[the study of doping limits (r2SCAN+rVV10, against HSE06's band edges)] ordered GaAs0.25P0.75 (Amm2, orthorhombic): n-type doping limit below the conduction-band bottom = -0.02 eV, p-type doping limit above the valence-band top = -0.74 eV, lower doping limit = -0.74 eV
[DFT-r2SCAN] Ba3CrO5 (I4/mcm, tetragonal): calculated band gap = 1.44 eV
[r2SCAN+rVV10] ScSnO2 (R-3m), (01-12) surface: surface energy = 1.00 J/m²
[HSE06 with spin-orbit coupling where it matters, at 300 K] CuAu-ordered In0.5Al0.5As: density-of-states mass of the holes in HSE06 = 0.31 mₑ
[DFT-r2SCAN] Ba2Ni2Si (R-3m, rhombohedral): volume = 27.2 Å³ per atom
[DFT-r2SCAN] PuIrGe2 (Immm, orthorhombic): magnetic moment = 0.00 μB per atom
[DFT-r2SCAN] DyPaO4 (I4_1/amd, tetragonal): hole self-trapping energy = 0.051 eV, depth of the self-trapped hole's level = 0.90 eV
[the study of adsorption in HSE06+D4 (starting from r2SCAN's structures)] wurtzite MgTe (P6_3mc, hexagonal), (10-10) face, slab: large: adsorption energy of H by HSE06+D4 = 1.69 eV
[DFT-r2SCAN] delta-Ni2Al3: phonon-limited resistivity at 300 K = 5.0 μΩ cm
[DFT-r2SCAN] ZrFeIr (Imma), (110) surface: work function = 3.87 eV
[DFT-r2SCAN] Sn2GeSi (I-42d), interstitial F: volume that one added F atom takes up = 3.6 Å³, change of the cell's net moment with one F atom added = 0.00 μB
[DFT-r2SCAN] SrCaZn2As3 (C2/m, monoclinic): volume = 22.8 Å³ per atom
[r2SCAN, against HSE06's band edges] zinc-blende GeSi (F-43m), Sc on Si's site: defect's donor level, below the conduction-band bottom = 0.91 eV, defect's acceptor level, above the valence-band top = 0.73 eV, defect's deepest level, from the nearer band edge = 0.36 eV
[the study of a defect (r2SCAN, against HSE06's band edges)] RbZn4(BO3)3 (P2/c, monoclinic), H interstitial: defect's formation energy in mid-gap, under the growth that favours it = 0.62 eV
[DFT-r2SCAN] stannite Cu2CdSiTe4 (I-42m, tetragonal): calculated least direct gap = 0.73 eV
[r2SCAN+D4] Cd5OS4 (I-4m2, tetragonal): shear modulus = 16 GPa, Young's modulus = 44 GPa